crystal  space group  case  method  remark  result
vacant O site near the boundary between non-crystalline SiO₂ and non-crystalline InGaZnO₄  -  1.5 Å into the amorphous SiO2 from interface 2  HSE06 hybrid DFT  one site in one model; one charge is only metastable; includes a wider rearrangement of the stack; the carrier is trapped on other atoms nearby; an unsure charge correction; this method missed its lab check  (+2/0) charge transition level above the a-InGaZnO₄ VBM 4.08 eV
three-coordinated Si defect (2 × Si, 1 × O neighbors) near the interface of Si(001) with Al₂O₃  -  0.6 Å into the Si from interface 2, the lower (001) face of Si against Al2O3, total charge 0, reaction: Si-F + H2O → Si-OH + HF  r2SCAN meta-GGA  one path at one site in one model; an end point may not be fully relaxed; the path dips below its end; not checked against measurements  E_final − [E(isolated neutral passivated site) + E(H₂O, gas)] 0.41 eV
A-La₂O₃  -  substitutional Cu impurity at the La site, charge +1, spin 1/2, about C1 symmetry, nucleus: La with 7 O at 2.29 to 2.70 Å, 2.68 Å from the atom with the most spin  DD-PBE0 on HSE06 geometries  a lower, rearranged state exists  Voronoi spin population of the atom 0.012 electrons
cubic BN (F-43m) with Cd on 1.56% of the B sites (1.3×10²¹ cm⁻³)  -  periodic array of neutral dopants, at the undoped r2SCAN lattice, no spin-orbit coupling  TASK on r2SCAN geometries  not checked against measurements  EC(doped) − EC(undoped) with the host cores aligned 0.089 eV; Bloch spectral weight of the CB edge 96 %; Cd contribution to the conduction band minimum 3.1 %; exchange splitting of the conduction band minimum (minority minus majority spin) 0.003 eV
H-adatom-decorated Mn_Mo in isolated 1L 2H-MoSe₂  -  -  HSE06 hybrid DFT  the same atoms are lower as another defect; such sites, shapes and spins missed their lab check  nearest-neighbor distance of the H atom (to Se) in the -1 charge state 1.49 Å; z(H) − z(outer atomic plane), charge state q = -1 1.20 Å; H Bader charge, charge state -1 -0.09 e; nearest-neighbor distance of the Mn atom (to Se) in the -2 charge state 2.42 Å; Mn Bader charge, charge state -2 1.07 e; nearest-neighbor distance of the H atom (to Se) in the -2 charge state 1.49 Å
HfO₂ on SiO₂ (both amorphous)  -  Si atom (bonded to 3 O at 1.67 to 1.70 Å and 1 Hf at 2.79 Å; 2.8 Å from the defect's centre; 0.9 Å into the amorphous SiO2 from the interface) at an O vacancy with added H (charge -1; 1.6 Å into the amorphous HfO2 from the interface) in a stack  r2SCAN ΔSCF on HSE06 geometries  atoms' shifts narrowly missed their lab check; one small model of the interface; includes a wider rearrangement of the stack; atoms move off their sites; the frozen core made Si's shifts 12% too large in test molecules  Si 2p CLS vs. mean BE inside defect-free a-SiO₂ -2.10 eV
hydroxylated α-Al₂O₃(0001) surface with 15.3 bridging OH groups per nm²  -  band of the O-H stretch of hydrogen-bonded OH bonded to two Al and Zn (the lower in wavenumber of 2 such; one mode per cell) at the reacting site after the step O-SiMe3* + ZnEt2 → O-ZnEt* + SiMe3Et (earlier: SiMe3(NMe2) binds at O-H and loses NMe2 as HNMe2), 1.4 nm² cell  r2SCAN+rVV10  not checked against measurements; the product may have lower forms  integrated IR absorption intensity per cell, polarised along the surface normal 1.4 km/mol
gaseous ZnFBr  -  name: bromofluorozinc  G0W0@ωB97X-D3(BJ)//ωB97X-D3(BJ)  not checked against measurements  binding energy of occupied level 2, counted from the highest, with levels of like energy grouped 13.0 eV; binding energy of occupied level 3, counted from the highest, with levels of like energy grouped 13.9 eV; binding energy of occupied level 4, counted from the highest, with levels of like energy grouped 14.6 eV; binding energy of occupied level 5, counted from the highest, with levels of like energy grouped 19.0 eV; binding energy of occupied level 6, counted from the highest, with levels of like energy grouped 19.1 eV; binding energy of occupied level 7, counted from the highest, with levels of like energy grouped 24.5 eV
Ru(PhEt)(chd) adsorbed on Ru(10-15) precovered with 1.2 PhEt per nm²  -  1.69 nm² cell, PhEt: ethylbenzene, chd: 1,3-cyclohexadiene  rev-vdW-DF2  an adsorbate's ring lies on the surface, and has nearly left its metal  nearest-neighbor distance from adsorbate Ru to surface Ru 2.50 Å; d(C_ads–Ru_surf), shortest 2.16 Å; d_max(C-C) within the adsorbate 1.54 Å; length of the longest Ru-C bond within the adsorbed species 2.54 Å; intramolecular Ru–H bond length of the adsorbed species 1.95 Å; intramolecular C–H bond length of the adsorbed species 1.14 Å
SnS-type monolayer Si₂SeTe with Si and Se in the upper half and Si and Te in the lower half  -  in a form with no polar shift, on the polar form's lattice  HSE06 on r2SCAN+rVV10 geometries  not checked against measurements  total energy minus that of the polar form 449.50 meV per 4-atom cell
reaction Ni(CO)4* → Ni(CO)3* + CO* on Ni-terminated δ-Ni2Si(100) (axes b < a < c) precovered with 5.7 CH3 per nm²  -  1.05 nm² cell  RPBE//rev-vdW-DF2  the layer rearranges into a higher form than its reference, and a lower one may exist; the saddle is mainly another motion than the bond's breaking  transition-state energy referenced to the vapour-phase reactant 0.66 eV
cubic NiSi₂  Fm-3m, #225  solute Sn atoms, rich limits set by the pure elements or spontaneous vacancies, ignoring other compounds  PBEsol on r2SCAN geometries  the same calculation in r2SCAN missed its lab check; this route is in doubt  equilibrium Ea for Si-vacancy-assisted diffusion from the ground-state site, Ni-rich 0.91 eV; activation energy for Si-vacancy-mediated diffusion at equilibrium under Si-rich conditions, referenced to the most stable site 1.58 eV
Ga substituting for Al at the Σ7 (321)[-111] symmetric tilt grain boundary in fcc Al  -  one Ga atom per 0.30 nm² of boundary, pulled along its normal at 0 K with the lateral lattice held, 52-site bicrystal 4.9 Å across at its narrowest with boundaries 14 Å apart, strain counted from the clean bicrystal's length, tension positive  DFT (PBEsol)  -  normal traction at 0% strain 0.5 GPa; normal traction at 3% strain 3.5 GPa; normal traction at 6% strain 5.4 GPa; normal traction at 9% strain 6.9 GPa; normal traction at 12% strain 8.2 GPa
aqueous conversion of [VCl5(H2O)]⁻ (octahedral, doublet) to [VCl5]⁻ (trigonal bipyramidal, doublet)  -  balanced by liquid water  r2SCAN-D4/SMD//B3LYP-D4 with no outer waters  not checked against measurements  standard Gibbs energy difference (products − reactants) at 25 °C 6.1 kJ/mol
gas-phase Al(N(CH₃)₂)3 + PH₃ → Al(N(CH₃)₂)2(PH₂) + HN(CH₃)₂  -  -  PBE0-D3(BJ)//ωB97X-D3(BJ)  the same calculation in ωB97M-V missed its lab check on activation energies  activation enthalpy at 298 K relative to the separated reactants on the singlet surface 41.8 kJ/mol
gas-phase dissociation CoCp(C2Me2) → Co(C2Me2) + Cp  -  C2Me2: 2-butyne  r2SCAN-D4//ωB97X-D3(BJ)  not checked against measurements; a ground state's spin is unsure  bond dissociation energy D_0 4.13 eV